First-principles data

Ac1 Co1 O6 Os1 (#149) | r2SCAN+U | formation energy per atom: -1.97 eV per atom
At3 V1 (#193) | r2SCAN+rVV10 | theoretical band-gap energy: 0.00 eV
As3 Hf2 K1 O12 (#167) | r²SCAN | number of 3p electrons per potassium atom in filled states: 6.0 | normalized first moment of the occupied K 3p projected density of states about the VBM: -10.95 eV | number of 5d electrons per hafnium atom in filled states: 1.7 | normalized first moment of the occupied Hf 5d projected density of states about the VBM: -3.34 eV | number of 4s electrons per arsenic atom in filled states: 0.5 | normalized first moment of the occupied As 4s projected density of states about the VBM: -8.33 eV
Y2MnSi (Amm2) | r²SCAN | real dielectric function ε1(633 nm): 4.1 | imaginary part of the dielectric function at 633 nm: 18
In14 Mg1 Sn1 (#38) | r²SCAN | ρλ product along the least favorable axis: 12.5 ×10⁻¹⁶ Ω m²
MgI2·8H2O (Cmce) | r2SCAN+rVV10 | unsigned quadrupole coupling constant (QCC) of I: 121 MHz | frequency of the uppermost I NQR line: 36.3 MHz
Ba2Al2Bi3 (C2/m) | HSE06 | theoretical band-gap energy: 0.00 eV
ordered CdSnAs₀.₅P₁.₅ (#5) | r2SCAN+rVV10 | density of states effective mass for electrons: 0.059 m_0 | Nc at 300 K: 3.6e+17 per cm³ | energy of the next conduction band above the lowest one: 0.96 eV | effective mass (holes): 0.37 m_0 | mh* (DOS): 0.45 m_0 | effective DOS Nv (T = 300 K): 7.5e+18 per cm³
Cs2Cu3IrF12 (R-3m) | r2SCAN+U | number of 2p electrons per fluorine atom in filled states: 5.7 | normalized first moment of the occupied F 2p projected density of states about the VBM: -4.41 eV
Ba3 Mg1 O9 Pu2 (#164) | r2SCAN+U | Pu-projected spin moment magnitude from a calculation with spin-orbit coupling: 2.54 μB
Ti4GaSn (P-6m2) | r²SCAN | elastic constant C11: 227 GPa | elastic constant C12: 101 GPa | elastic constant C13: 41.8 GPa | elastic constant C33: 255 GPa | elastic constant C44: 59.7 GPa
KIn2Br3 (I4/mmm) | r2SCAN+rVV10 shifted to the HSE06 gap | theoretical onset–gap separation (E_onset − E_gap): 0.01 eV | photon energy hν at the 10 per micron onset of direct absorption: 2.75 eV | direct optical absorption coefficient α at λ = 589 nm: 0.00 per μm | ideal solar cell efficiency η (thickness L = 0.5 μm, direct absorption): 18.5 %